Computed values

When GaInSb₂ [#156] (ε_biax = -1% in the (101̄0) plane) is calculated with HSE06 (remark: doubtful: the step to a band edge, which was taken from another method's bands, may not hold here), the calculated band gap is 0.0 eV. Experimentally, unstrained Ga0.5In0.5Sb (alloy, F-43m) has a band gap of 0.34 eV.
We ran PBE+D3(BJ) on CdI2-type magnesium dibromide [#164] and found that its static dielectric constant is 6.
We ran PBE on a 2D form of S₅SeSn₄Te₂ (strained +1% along both in-plane axes) and found that its density of states within about 0.2 eV of the Fermi level is 0.143 states/eV per atom, its energy relative to the unstrained cell is 1.458 meV/atom and its mean in-plane stress, positive in tension is 0.689 N/m.
When ZnAl2CGe [P3m1] is calculated with PBE (remark: doubtful), the lattice constant a is 3.302 Å, the lattice constant c is 9.135 Å, the mean distance to the nearest neighbour is 2.307 Å and the longest distance from Ge to its first shell of neighbours is 2.985 Å.